r²SCAN+D3(BJ) gives P substituting for Se (site 1 of 2) in Y4ZnSe3 (I4/mmm) (1 in 12) an energy of substitution of 0.60 eV.